Calculated properties

1. C₈N₄S₈ [#2]: r2SCAN+D4 cell volume per atom 20.0 Å³ per atom
2. ScHfFe₄ [#216]: DFT-PBE density 8.74 g/cc, signed distance to the hull of all other phases (positive above) -5 meV/atom, E_coh 5.35 eV per atom, electronic density of states at the Fermi level N(EF) 0.64 per eV per atom
3. Co₂ZnGe [#225]: DFT-r2SCAN cell volume per atom 11.5 Å³ per atom
4. Hf₃GeO₈ [#13]: DFT-HSE06 cell volume per atom 11.3 Å³ per atom
5. Li₂B₄O₇ [#31]: DD-r2SCANH computed VBM–CBM gap 10.07 eV [experiment: Li2B4O7 (I41cd): optical gap 7.3 eV (absorption edge)]
6. NaMnO₄ [#152]: DFT-PBE density 1.59 g/cc, signed distance to the hull of all other phases (positive above) 28 meV/atom, E_coh 4.38 eV per atom
7. Cs₂SnI₆ [#225], gap: HSE06, wavelength: 589, thickness: 500: r2SCAN+rVV10 with independent particles and HSE06's gap, at 589 nm index of refraction at 589 nm 2.21, 589 nm birefringence 0.000
8. SrMg4S5 [R-3m]: DD-r2SCANH with spin-orbit coupling DD-r²SCANH direct–fundamental gap difference Eg,dir − Eg 0.68 eV
9. Hg5Br3Cl [Cm]: r2SCAN+D3 formation energy -0.48 eV per atom
10. Y₂Mn₃O₆ [#2]: r2SCAN+U cell volume per atom 13.6 Å³ per atom
11. NdInF6 [Imma]: DFT-PBE formation energy -3.22 eV per atom
12. Tl₂NiF₆ [#225]: DFT-r2SCAN density 6.41 g/cc, signed distance to the hull of all other phases (positive above) 146 meV/atom, E_coh 3.52 eV per atom
13. LaGdPb [#194]: DFT-r2SCAN total magnetic moment per atom 2.99 Bohr magnetons per atom
14. ordered ZnTe₀.₂₅S₀.₇₅ [#121]: r2SCAN+rVV10 density 4.73 g/cc, signed distance to the hull of all other phases (positive above) 40 meV/atom, E_coh 3.13 eV per atom
15. HgO [#40]: rev-vdW-DF2 density 10.33 g/cc [experiment: HgO (montroydite, Pnma): density 11.1 g/cm³]
16. Cs₂AuBi [#164]: r2SCAN+rVV10 cell volume per atom 47.0 Å³ per atom
17. YbPtF₆ [#148]: DFT-HSE06 computed smallest direct band-gap energy Eg,dir 2.67 eV
18. ZrO₂ [#15]: DFT-PBE rigidity modulus 67 GPa, modulus of elasticity in tension 178 GPa [experiment: ZrO2 (baddeleyite, P21/c): shear modulus 97 GPa; ZrO2 (phase not stated): Young's modulus 200 GPa (ceramic, in tension)]
19. CaLu₂Ag₂S₅ [#12]: DFT-HSE06 computed smallest direct band-gap energy Eg,dir 3.19 eV
20. Sr2FeInO5 [Ima2]: r2SCAN+U maximum local magnetic moment 3.70 Bohr magnetons, saturation magnetic polarisation Js 0.00 T, energy of the lowest non-ferromagnetic order relative to the ferromagnetic state -115 meV per magnetic atom
21. LiCo2F6 [P1]: r2SCAN+U formation energy -2.43 eV per atom
22. GdFeC₂ [#38]: DFT-r2SCAN computed VBM–CBM gap 0.00 eV
23. Zn₂Ni₃OsO₈ [#166]: DFT-r2SCAN (remark: the magnetic order is undecided) total magnetic moment per atom 0.00 Bohr magnetons per atom
24. BaAg₄TeSe₂ [#63]: r2SCAN+rVV10 bulk elastic modulus 54 GPa
25. B2 LaZn: DFT-r2SCAN density 6.41 g/cc, signed distance to the hull of all other phases (positive above) -11 meV/atom, electronic density of states at the Fermi level N(EF) 0.98 per eV per atom
26. Ca₂MnSbO₆ [#2]: DFT-r2SCAN rigidity modulus 82 GPa, modulus of elasticity in tension 210 GPa
27. NiTeO₃·H₂O [#31]: r2SCAN+U formation energy -1.16 eV per atom
28. Cs₂HgSnTe₄ [#121]: r2SCAN+rVV10 formation energy -0.73 eV per atom
29. V8O9 [P-1]: r2SCAN+U computed smallest direct band-gap energy Eg,dir 0.34 eV
30. BeBrF [Pnma]: r2SCAN+rVV10 formation energy -2.32 eV per atom
31. Li₂TiO₃ [#15]: DFT-r2SCAN ion-clamped dielectric constant (r²SCAN) 4.81
32. Th₃Pt₃Sb₄ [#160]: r2SCAN+rVV10 formation energy -0.94 eV per atom